DFT results

Within GGA-PBEsol, $\mathrm{N_{O}}$ (site 6 of 6) in MoO$_{12}$W$_3$ (P4, tetragonal) (site fraction 1/24) is found to have a lattice parameter along the a axis of 5.233 Å, a lattice parameter c of 7.933 Å, a mean dopant–nearest-neighbour distance of 1.795 Å and a volume change per atom of 0.592 %.
A (100) slab of NiSb$_2$ (thickness ≈ 10 Å, As substituted for the outermost Sb) was studied in GGA-PBE, where its DOS within ~0.2 eV of E$_F$ equals 0.328 states/eV per atom.
Within GGA-PBEsol, GaIn$_4$Sb$_5$ (Cm, monoclinic) is found to have a DOS within ~0.4 eV of E$_F$ of 0.044 states/eV per atom.
4H-Ge (0001) (6.6-Å-thick slab passivated with hydrogen) was studied in HSEsol, where its calculated lowest direct band-gap energy E$_{dir}$ equals 1.407 eV.
A (100) film of IrCo2Ni (about 10 Å thick ({100} on the underlying tetragonal axes), with Rh for the outermost Co) was studied in r²SCAN, where its DOS within ~0.2 eV of E$_F$ equals 0.993 states/eV per atom, its spin polarization ratio near the Fermi energy equals -39.35 % and its maximum local spin moment equals 2.067 Bohr magnetons.
Within GGA-PBEsol, $\mathrm{Si_{Ga}}$ in a sheet of GaS (site fraction 1/18) (remark: doubtful) is found to have a net magnetic moment of the simulation cell (spin only) of 0.499 Bohr magnetons and a maximum local spin moment of 0.013 Bohr magnetons.
Within GGA-PBE, a (0001) film of SiO2 (about 7 Å thick) is found to have a calculated band-gap energy of 3.5 eV.
Within HSE06@PBE, neutral $\mathrm{V_{Se}}$ (site 2 of 3) in Mg$_4$Se$_3$Te (P3m1, trigonal) (32-atom simulation cell) is found to have a calculated widest DOS gap near the Fermi level E$_F$ of 1.857 eV and a calculated E$_{LUMO}$ − E$_{HOMO}$ of 1.857 eV.
Ge$_2$Sb$_2$Te$_5$ (010) (Cm, monoclinic) (12.0 Å thick) was studied in GGA-PBEsol, where its electron affinity χ equals 4.2 eV.
CoRh (11$\bar{2}$0) (P$\bar{6}$m2, hexagonal) (9.2 Å thick) was studied in GGA-PBEsol, where its electron work function equals 4.6 eV.
Neutral $\mathrm{Al_{Sb}}$ (next to 3 Al and 1 Ga) in AlGa$_2$Sb$_3$ (P3m1, trigonal) (24-atom simulation cell) was studied in GGA-PBE, where its average outward relaxation of the first-neighbor shell around the defect equals -0.071 Å and its max. displacement of host atoms equals 0.146 Å.
AgAu (P$\bar{6}$m2, hexagonal) was studied in GGA-PBEsol, where its DOS within ~0.2 eV of E$_F$ equals 0.288 states/eV per atom and its Fermi velocity averaged over the Fermi surface equals 12.91 10⁵ m/s.
Neutral $\mathrm{V_{Hf}}$ in Cs$_2$HfI$_6$ (Fm$\bar{3}$m, cubic) (36-atom simulation cell) was studied in B3LYP, where its calculated E$_{LUMO}$ − E$_{HOMO}$ equals 1.755 eV.
Within r²SCAN, Al$_3$N$_4$Y (Pmmm, orthorhombic) (remark: doubtful: it includes the strain energy of another functional's geometry) is found to have a formation enthalpy of -1.3 eV atom⁻¹.
A neutral Nb vacancy (site 1 of 2) in Ti4Nb3Al9 (P4/mmm) (32-atom cell, from the pure elements) was studied in LDA (remark: doubtful: it includes the strain energy of another functional's geometry), where its defect formation enthalpy ΔH$_f$ equals 1.8 eV.
Within r²SCAN, O$_4$TiW (100) (Imm2, orthorhombic) (6.0 Å thick) is found to have an electron affinity χ of 3.9 eV.
Within GGA-PBEsol, CdSe$_5$Zn$_4$ (100) (I$\bar{4}$m2, tetragonal) (8.2 Å thick) (remark: doubtful: it includes the strain energy of another functional's geometry) is found to have a surface energy per unit area of 0.4 J m-2.
Within GGA-PBE, L12 Cu$_3$Pd (Pm$\bar{3}$m, cubic) is found to have a DOS within ~0.4 eV of E$_F$ of 0.369 states/eV per atom.
A (11-20) film of Bi (about 12 Å thick, with Sn for the outermost Bi) was studied in GGA-PBE, where its average nearest-neighbor distance equals 3.039 Å, its distance between the outermost atomic planes equals 8.764 Å and its nearest-neighbour separation between a substitutional atom and the host film equals 3.025 Å.
Lu$_2$NbO$_8$Ta (P2, monoclinic) was studied in TPSS, where its m$_e$* equals 4.23 mₑ.
Within GGA-PBEsol, the (10-10) surface of CoSe (P63/mmc) (6.2 Å film) is found to have a DOS within ~0.2 eV of E$_F$ of 1.003 states/eV per atom.
Within PBE0, neutral $\mathrm{V_{S}}$ in ReSTe (I$\bar{4}$m2, tetragonal) (24-atom simulation cell) (remark: doubtful) is found to have a net magnetic moment of the simulation cell (spin only) of 0.500 Bohr magnetons and a maximum local spin moment of 0.780 Bohr magnetons.
Within GGA-PBEsol, a (001) slab of MgO (~10 Å thick) is found to have a calculated band-gap energy of 3.7 eV.
Fe$_2$HfO$_4$ (Fd$\bar{3}$m, cubic) was studied in GGA-PBE, where its DOS within ~0.4 eV of E$_F$ equals 0.563 states/eV per atom, its spin polarization ratio near the Fermi energy equals -99.89 % and its maximum local spin moment equals 3.518 Bohr magnetons.
Within r²SCAN, Ni$_5$Pd (001) (P2/m, monoclinic) (12.2 Å thick) is found to have a DOS within ~0.2 eV of E$_F$ of 1.199 states/eV per atom, a spin polarization ratio near the Fermi energy of -75.57 % and a maximum local spin moment of 0.866 Bohr magnetons.
Within GGA-PBE, neutral $\mathrm{Pt_{Ni}}$ in L12 NiPt$_3$ (Pm$\bar{3}$m, cubic) (32-atom simulation cell) is found to have an average outward relaxation of the first-neighbor shell around the defect of 0.036 Å and a max. displacement of host atoms of 0.036 Å.
Within SCAN, neutral $\mathrm{V_{I}}$ in BrIKRb (P4/mmm, tetragonal) (32-atom simulation cell) is found to have a net magnetic moment of the simulation cell (spin only) of 1 Bohr magnetons and a maximum local spin moment of 0.010 Bohr magnetons.
Al$_2$NP (11$\bar{2}$0) (P3m1, trigonal) (6.9 Å thick) was studied in PBE+D3(BJ), where its ionization potential equals 5.2 eV.
Within GGA-PBEsol, D03 LaMg$_3$ (110) (10.5 Å thick) is found to have an average nearest-neighbor distance of 3.205 Å, a distance between the top and bottom atomic planes of the slab of 8.482 Å and a smallest interatomic separation of 3.173 Å.
CNTi$_2$ (Pmmm, orthorhombic) was studied in GGA-PBEsol, where its lattice parameter along the a axis equals 3.005 Å, its b equals 4.248 Å and its lattice parameter c equals 9.017 Å.
Within r²SCAN, AlGaN$_7$Sc$_4$Y (Cm, monoclinic) (remark: doubtful: this method may have relaxed the cell to another structure than the given one) is found to have a volume of 12 Å³/atom.
PTa (I4$_1$md, tetragonal) was studied in GGA-PBE, where its c$_{44}$ equals 116.2 GPa, its ν (Hill average) equals 0.247, its longitudinal wave speed c$_L$ in a polycrystal equals 5.795 km s⁻¹, its S-wave velocity of the polycrystalline material equals 3.360 km s⁻¹ and its θ$_D$ from elastic constants equals 441.7 K.